InAl3As4 [P-43m], C on Al's site, an ordered alloy by r²SCAN with HSE06 band edges (remark: a charge may not be stable; this method missed its lab check) => trap level Et − Ev (-1/-2) 2.03 eV, trap depth Ec − Et (-1/-2) 0.12 eV
β-Si3N4(10-10) with 4.5 NH2 and 4.5 NH per nm², band of the N-H stretch of NH bonded to two Si (2 modes per cell) at the reacting site before the step N-H* + Hf(NMe2)4 → N-Hf(NMe2)3* + HNMe2, 1.3 nm² cell by rev-vdW-DF2 (remark: such values missed their lab check in r2SCAN+rVV10) => intensity-weighted harmonic frequency ΣI_iω_i/ΣI_i 3412 cm-1